Relaxed structures from a DFT study of interstitial O near the interface of SiO2 on the polar faces of GaN

They can include metastable forms and reference structures, such as a clean host or a free molecule. Learned potentials proposed many of the starting structures, and made any amorphous part.

A periodic cell (Ga158H12N150O147Si66, charge -2), relaxed in HSE06:
533
Lattice="11.0371 11.4701 0 -11.9201 11.4701 0 0.483 -0.349 25.1699" pbc="T T T"
N -9.175 8.858 0.441
N 2.304 8.861 0.446
N -3.021 7.221 0.521
N -3.461 18.685 0.514
N -6.887 11.126 0.611
N 4.593 11.123 0.615
N -2.1 4.195 0.7
N 3.222 5.744 0.718
N 0.116 6.492 0.718
N -6.067 8.024 0.696
N 5.411 8.021 0.698
N -2.541 15.665 0.707
N -5.675 16.362 0.748
N 5.807 16.36 0.746
N 2.782 17.213 0.722
N -0.323 17.96 0.726
N 1.008 3.478 0.848
N -0.768 9.577 0.83
N 7.718 10.358 0.85
N -10.032 11.939 0.849
N -1.211 21.043 0.828
N -1.169 1.198 0.907
N -3.761 10.368 0.855
N 1.45 11.943 0.857
N -1.607 12.672 0.912
N -4.725 13.409 0.902
N 6.752 13.404 0.902
N 0.568 14.951 0.858
N -7.812 14.201 0.966
N 3.668 14.201 0.97
Ga -7.407 9.359 1.224
Ga 4.072 9.358 1.231
Ga -3.466 5.445 1.269
Ga 1.877 7.073 1.268
Ga -1.224 7.749 1.261
Ga -4.282 8.561 1.334
Ga 7.198 8.555 1.335
Ga -10.451 10.097 1.32
Ga 1.029 10.101 1.326
Ga -3.91 16.914 1.271
Ga 1.44 18.542 1.273
Ga -1.666 19.216 1.264
Ga -2.506 2.443 1.438
Ga 2.76 4.006 1.437
Ga -0.358 4.75 1.361
Ga 4.994 6.213 1.377
Ga -5.166 11.598 1.392
Ga 6.316 11.592 1.395
Ga -8.204 12.364 1.357
Ga 3.278 12.364 1.364
Ga -2.946 13.914 1.443
Ga 2.323 15.476 1.444
Ga -0.799 16.22 1.372
Ga 4.557 17.683 1.375
Ga 0.56 1.713 1.498
Ga -2.024 10.902 1.497
Ga 9.453 10.898 1.496
Ga 0.122 13.186 1.505
Ga -6.045 14.668 1.528
Ga 5.437 14.667 1.529
N 1.894 7.058 3.243
N -1.23 7.788 3.24
N -7.392 9.327 3.219
N 4.088 9.327 3.224
N -1.673 19.255 3.247
N -0.336 4.734 3.311
N -3.423 5.507 3.251
N -6.495 6.266 3.311
N 4.981 6.268 3.313
N -4.293 8.548 3.279
N 7.186 8.545 3.283
N 1.021 10.081 3.282
N -5.174 11.604 3.345
N 6.307 11.6 3.349
N -8.246 12.37 3.329
N 3.237 12.372 3.337
N -0.777 16.205 3.324
N -3.866 16.978 3.257
N 1.455 18.526 3.251
N 0.576 21.547 3.277
N 0.579 1.686 3.413
N 2.763 3.99 3.365
N -2.063 10.858 3.415
N 9.413 10.853 3.414
N 0.14 13.16 3.421
N -2.972 13.921 3.389
N 8.505 13.918 3.383
N -6.056 14.674 3.436
N 5.424 14.672 3.437
N 2.324 15.459 3.373
Ga 0.116 6.533 3.903
Ga -2.973 7.272 3.938
Ga -6.069 8.058 3.925
Ga 5.409 8.059 3.931
Ga -9.134 8.825 3.934
Ga 2.344 8.822 3.937
Ga -0.739 9.551 3.949
Ga -0.324 18.004 3.911
Ga -3.418 18.741 3.944
Ga -1.196 1.179 4.021
Ga 0.994 3.485 3.994
Ga -2.106 4.251 3.961
Ga -5.164 5.007 3.983
Ga 3.209 5.784 3.951
Ga -3.846 10.328 3.969
Ga 7.632 10.324 3.978
Ga -6.939 11.088 3.962
Ga 4.541 11.088 3.969
Ga -10.013 11.855 3.962
Ga 1.469 11.858 3.97
Ga -1.634 12.652 4.026
Ga -4.734 13.382 4.011
Ga 6.746 13.381 4.015
Ga -7.841 14.16 4
Ga 3.643 14.161 4.011
Ga 0.557 14.956 4.003
Ga -2.55 15.723 3.967
Ga -5.611 16.48 3.983
Ga 2.775 17.251 3.955
Ga -1.182 21.021 3.951
N 0.993 3.467 5.916
N -2.109 4.251 5.9
N -5.175 5.01 5.92
N 3.221 5.776 5.89
N 0.123 6.529 5.86
N -2.974 7.286 5.889
N -6.059 8.055 5.889
N 5.421 8.057 5.897
N -9.132 8.833 5.89
N 2.347 8.829 5.891
N -0.733 9.566 5.892
N -3.848 10.335 5.913
N 7.631 10.328 5.926
N -6.936 11.095 5.918
N 4.542 11.095 5.926
N -10.027 11.852 5.906
N 1.455 11.862 5.915
N -4.749 13.395 5.939
N 6.729 13.393 5.944
N -7.844 14.168 5.941
N 0.556 14.943 5.928
N -2.553 15.727 5.912
N -5.622 16.484 5.924
N 2.788 17.24 5.896
N -0.317 18.001 5.878
N -3.42 18.756 5.902
N -1.177 21.033 5.898
N -1.635 12.646 5.964
N 9.838 12.637 5.957
N 3.638 14.173 5.955
Ga 2.747 4.003 6.545
Ga -0.334 4.744 6.532
Ga 1.888 7.041 6.522
Ga -1.205 7.794 6.542
Ga -2.068 10.827 6.538
Ga -2.985 13.932 6.535
Ga 8.498 13.932 6.538
Ga -0.775 16.21 6.534
Ga 1.465 18.514 6.508
Ga -1.654 19.269 6.543
Ga 0.589 1.674 6.553
Ga -3.423 5.515 6.589
Ga -6.489 6.276 6.581
Ga 4.973 6.28 6.579
Ga -4.293 8.556 6.56
Ga 7.181 8.555 6.579
Ga -7.368 9.316 6.574
Ga 4.105 9.316 6.581
Ga 1.015 10.089 6.571
Ga 9.41 10.827 6.55
Ga -5.168 11.607 6.566
Ga 6.311 11.607 6.575
Ga -8.274 12.368 6.551
Ga 3.21 12.372 6.564
Ga 0.153 13.15 6.567
Ga -6.066 14.696 6.553
Ga 5.42 14.699 6.568
Ga 2.31 15.471 6.563
Ga -3.875 16.988 6.596
Ga 0.57 21.556 6.576
N 1.899 7.044 8.443
N 1.488 18.516 8.431
N 0.603 1.654 8.491
N 2.725 4.014 8.468
N -0.336 4.719 8.454
N -3.439 5.514 8.53
N 4.977 6.279 8.535
N -1.212 7.805 8.475
N -4.292 8.574 8.505
N 7.188 8.561 8.54
N -7.356 9.319 8.541
N 4.119 9.318 8.547
N 1.021 10.105 8.527
N -2.053 10.825 8.474
N 9.428 10.813 8.493
N -5.163 11.62 8.515
N 6.32 11.612 8.524
N -8.282 12.371 8.494
N 3.206 12.382 8.508
N 0.166 13.147 8.515
N -3.004 13.936 8.455
N 8.481 13.927 8.454
N -6.077 14.708 8.491
N 5.41 14.713 8.509
N 2.279 15.484 8.498
N -0.782 16.192 8.472
N 4.558 17.741 8.538
N -1.663 19.272 8.492
N 0.569 21.56 8.545
N -3.898 16.986 8.553
Ga -1.655 12.651 9.002
Ga 9.825 12.652 9.015
Ga -7.875 14.203 9.047
Ga -0.284 17.996 9.001
Ga -2.097 4.232 9.139
Ga 0.129 6.512 9.075
Ga 2.316 8.794 9.146
Ga -6.936 11.137 9.122
Ga 4.544 11.134 9.132
Ga -4.761 13.428 9.126
Ga 6.73 13.425 9.137
Ga 3.62 14.208 9.073
Ga -2.554 15.7 9.126
Ga 1.889 20.268 9.14
Ga 0.978 3.453 9.152
Ga 3.192 5.776 9.181
Ga -2.97 7.295 9.183
Ga -6.012 8.03 9.203
Ga 5.447 8.03 9.217
Ga -0.73 9.554 9.191
Ga -3.808 10.347 9.157
Ga 7.67 10.348 9.177
Ga -10.019 11.868 9.222
Ga 1.467 11.869 9.227
Ga 0.535 14.935 9.188
Ga -5.671 16.463 9.245
Ga 2.784 17.245 9.18
Ga -3.417 18.759 9.202
Ga -1.18 21.022 9.213
Ga 5.857 16.467 9.271
N 0.149 6.501 10.936
N -1.692 12.686 10.873
N 9.794 12.66 10.886
N -7.922 14.225 10.92
N -0.221 18.001 10.864
N -2.112 4.21 11.043
N 3.563 14.245 10.955
N 0.944 3.38 11.096
N 3.197 5.768 11.094
N -3.008 7.313 11.093
N 2.35 8.798 11.078
N -3.747 10.393 11.099
N 7.741 10.373 11.12
N -6.948 11.154 11.102
N 4.534 11.151 11.108
N -4.8 13.445 11.07
N 6.688 13.427 11.072
N -2.571 15.695 11.058
N 2.797 17.239 11.099
N 1.926 20.272 11.085
N -6.007 8.059 11.208
N 5.466 8.058 11.232
N -0.682 9.561 11.166
N 0.456 14.912 11.203
N -3.421 18.746 11.176
N -1.138 20.963 11.245
N -9.989 11.864 11.274
N 1.496 11.896 11.269
N -5.719 16.438 11.255
N 5.827 16.442 11.285
Ga -7.354 9.342 11.459
Ga 4.096 9.343 11.478
Ga -1.939 10.928 11.633
Ga -3.003 13.901 11.65
Ga -0.821 16.323 11.595
Ga 0.444 1.59 11.673
Ga -0.331 4.759 11.68
Ga -1.176 7.7 11.748
Ga 9.537 10.932 11.694
Ga -5.124 11.643 11.688
Ga 6.362 11.643 11.711
Ga -8.18 12.528 11.725
Ga 3.315 12.527 11.725
Ga -0.008 13.048 11.69
Ga 8.489 13.922 11.673
Ga -6.216 14.596 11.717
Ga 5.308 14.609 11.733
Ga -1.579 19.076 11.662
Ga 2.691 3.988 11.759
Ga -3.366 5.512 11.835
Ga 1.819 6.98 11.814
Ga 2.281 15.475 11.787
Ga -3.916 16.927 11.77
Ga 1.46 18.47 11.776
Ga -4.2 8.62 11.865
Ga 7.255 8.628 11.886
Ga 1.079 10.038 11.904
Ga 0.648 21.505 11.916
Ga 4.867 6.27 11.966
Ga 4.501 17.739 11.952
O -1.304 17.53 13.046
O -0.947 11.825 13.146
O 10.513 11.81 13.182
O -7.093 13.538 13.201
O 4.49 13.539 13.204
H 2.748 3.899 13.28
H 1.771 6.99 13.331
H 2.268 15.403 13.317
H 1.235 18.39 13.288
O -0.232 4.886 13.439
O -1.135 7.248 13.427
O 6.187 11.264 13.437
O -5.266 11.44 13.445
O 8.437 13.389 13.398
O -2.943 13.5 13.414
O -2.98 5.448 13.557
O -4.213 9.009 13.641
O 1.56 9.832 13.633
O -3.728 16.744 13.558
O 7.413 8.928 13.68
O -10.013 9.73 13.659
O 4.761 6.369 13.794
O 4.347 17.831 13.776
Si -1.463 5.728 14.201
Si -2.081 12.409 14.218
Si -2.312 17.042 14.237
Si 9.375 12.412 14.259
Si 7.087 10.349 14.399
Si -4.434 10.427 14.371
O -2.976 11.14 14.694
O 8.508 11.104 14.737
Si -7.061 13.917 14.806
Si 4.596 13.9 14.811
Si -9.104 9.461 14.944
Si 2.402 9.502 14.946
O -5.94 15.112 14.893
O 5.739 15.064 14.886
O -1.728 15.73 14.949
O 2.723 19.525 14.92
O 3.168 8.081 14.962
O -7.955 10.616 14.966
O 3.578 10.631 14.99
Si 3.885 6.644 15.127
Si 3.518 18.131 15.125
O -1.639 4.284 15.282
O 2.751 5.486 15.306
O -8.52 14.396 15.3
O 3.14 14.402 15.315
O -2.325 18.28 15.279
O -1.314 13.145 15.436
O 2.401 16.95 15.357
O -0.936 1.691 15.474
O -1.471 6.638 15.628
O 6.134 10.234 15.72
O -5.381 10.32 15.697
O -6.602 12.694 15.748
O 5.014 12.657 15.743
O 0.577 14.941 15.654
O 0.87 3.527 15.81
Si 2.38 4.035 15.926
Si -0.994 14.662 15.907
Si 2.088 15.469 15.918
Si -0.726 3.241 16.01
Si -6.775 11.097 15.971
Si 4.771 11.072 15.986
O -4.582 17.291 16.032
O -3.968 5.756 16.124
Si 6.447 15.723 16.204
Si -5.172 15.761 16.163
O 1.534 9.596 16.294
O 1.066 20.99 16.296
Si -3.428 18.383 16.441
O 4.752 6.705 16.549
O -6.644 6.79 16.521
Si -2.74 6.779 16.534
O -3.184 8.366 16.681
O 8.17 8.486 16.689
O -4.013 14.753 16.653
O -0.967 9.876 16.879
O 7.387 14.609 16.887
O -1.44 21.297 16.878
O 5.194 15.902 17.246
O -6.276 15.863 17.347
O -1.564 14.793 17.438
O 2.663 4.135 17.498
Si -2.435 9.548 17.484
Si 0.503 9.58 17.504
Si 9.005 9.612 17.519
O -7.26 10.789 17.484
O 4.276 10.793 17.502
O 2.174 15.508 17.51
Si 0.038 21.02 17.509
O -1.161 3.188 17.619
O -3.391 10.85 17.665
O 8.106 10.935 17.756
Si 4.864 17.377 17.823
Si 5.258 5.884 17.872
O -2.819 17.885 17.856
Si -3.099 14.626 17.993
O -2.329 6.405 18.06
Si -2.68 3.112 18.186
O 0.554 8.159 18.302
O 0.083 19.6 18.315
O -10.576 10.754 18.525
O 0.923 10.774 18.544
O -4.893 6.366 18.744
O 6.6 6.381 18.701
O -3.351 13.218 18.727
Si 2.74 4.844 18.917
Si -3.907 11.716 18.942
Si 2.325 16.294 18.889
O 3.62 17.259 18.854
O 4.071 5.782 18.959
O 9.377 9.132 19.028
O -2.065 9.157 19.024
Si 4.437 11.245 19.041
Si -7.042 11.256 19.014
O 8.111 13.219 19.016
O -5.495 11.687 19.135
Si 7.561 11.718 19.087
O -3.562 15.765 19.064
Si -3.788 17.375 19.051
O -3.166 4.289 19.216
O 1.456 5.78 19.22
Si -3.375 5.898 19.161
O 5.974 11.661 19.237
O 1.03 17.224 19.182
O -7.917 12.596 19.29
O 3.556 12.585 19.299
Si 0.965 7.273 19.593
Si 0.56 18.714 19.586
O 2.875 3.614 19.94
O 2.49 15.1 19.949
O -7.462 10.014 20
O 4 9.994 20.004
Si -10.733 11.285 20.051
Si 0.758 11.312 20.064
O 1.833 19.461 20.243
O 1.652 1.346 20.287
O 2.225 8.01 20.29
O -3.312 11.061 20.307
O 1.21 12.852 20.287
Si -8.8 13.536 20.277
Si 2.693 13.543 20.285
Si 9.444 10.033 20.376
Si -2.034 10.08 20.351
O 8.136 10.964 20.411
O -3.299 18.013 20.448
O -0.775 11.081 20.496
O 10.689 11.055 20.476
O -2.949 6.576 20.569
O -0.29 7.107 20.631
O -0.67 18.522 20.65
Si -8.614 9.331 20.928
Si 2.848 9.344 20.951
O -9.815 10.403 21.038
O 1.68 10.451 21.069
Si -1.737 7.347 21.308
Si -2.133 18.761 21.289
O -2.012 8.938 21.483
O -2.39 20.346 21.482
O -7.969 13.649 21.659
O 3.516 13.646 21.67
O -6.571 11.511 22.349
O 4.913 11.507 22.354
O -8.238 8.905 22.458
O 3.245 8.924 22.479
Si -7.095 12.949 22.801
Si 4.391 12.945 22.809
O -2.269 18.187 22.825
O -1.795 6.777 22.858
O -5.757 8.963 23.422
O 5.743 8.959 23.423
O 4.929 4.494 23.502
O -0.412 4.593 23.547
O 1.131 7.652 23.528
O 4.49 15.96 23.506
O 0.687 19.117 23.527
O -1.689 2.236 23.62
O -3.111 4.413 23.636
O 2.335 5.055 23.566
O -5.889 13.721 23.566
O -2.126 13.705 23.624
O 5.596 13.718 23.574
O -3.555 15.874 23.644
O -0.852 16.061 23.556
O 1.897 16.519 23.57
O 1.12 1.176 23.74
O -4.496 6.571 23.668
O 6.979 6.567 23.667
O 0.684 12.655 23.749
O 4.282 6.921 23.816
O -3.175 8.645 23.846
O 8.335 8.635 23.828
Si 2.298 8.702 23.793
Ga -5.876 10.703 23.789
O -1.572 10.656 23.846
Ga 5.604 10.698 23.793
O 9.908 10.653 23.837
O -4.133 11.229 23.822
O 7.348 11.22 23.824
O 3.842 18.387 23.817
Si 1.86 20.165 23.781
Ga 0.765 5.903 23.927
O -9.808 10.2 23.872
O 1.657 10.203 23.887
O -8.225 12.514 23.95
Ga 0.331 17.366 23.938
Si -3.386 18.521 23.944
Si -1.683 3.773 24.047
Si -2.945 7.064 23.954
O 3.26 12.508 23.957
Ga -5.317 15.478 23.968
Ga 6.167 15.478 23.964
Ga -0.625 0.893 24.104
Si 3.782 5.393 24.094
Si -5.735 7.564 24.098
Si 5.743 7.561 24.101
Ga -1.06 12.364 24.11
Si -2.124 15.241 24.056
Si 3.345 16.86 24.098
Si -3.036 10.175 24.259
Si 8.446 10.166 24.254
Si -9.602 11.747 24.263
Si 1.879 11.75 24.27
H 1.502 3.075 24.997
H -0.339 9.348 24.986
H -4.269 13.023 25.048
H 7.204 13.018 25.048
H 1.061 14.547 25.006
H -0.785 20.812 24.984
H -7.25 13.867 25.122
H 4.229 13.868 25.126
